With HSE, we obtain for a substitutional lithium impurity at the aluminum site complexed with a substitutional beryllium impurity at the aluminum site (Li_Al–Be_Al) in 2H-aluminum nitride (charge -1, spin 1, about C1 symmetry, nucleus: Al with 4 N at 1.87 to 1.91 Å, 4.58 Å from the atom with the most spin) (remark: the isotropic part lacks core polarization) a principal ²⁷Al hyperfine coupling of smallest magnitude of -12.0 MHz, an intermediate-magnitude principal value of the ²⁷Al hyperfine tensor of -13.3 MHz and a largest-magnitude principal value of the ²⁷Al hyperfine tensor of -13.6 MHz. With HSE, we obtain for an interstitial hydrogen atom complexed with a substitutional zinc impurity at the aluminum site (Hᵢ–Zn_Al) in α-alumina (R-3c) (charge +2, spin 1, about C1 symmetry, nucleus: Al with 6 O at 1.83 to 2.02 Å, 2.0 Å from the atom with the most spin) (remark: the isotropic part lacks core polarization) a principal ²⁷Al hyperfine coupling of smallest magnitude of -11.9 MHz, an intermediate-magnitude principal value of the ²⁷Al hyperfine tensor of -12.2 MHz and a largest-magnitude principal value of the ²⁷Al hyperfine tensor of -13.5 MHz.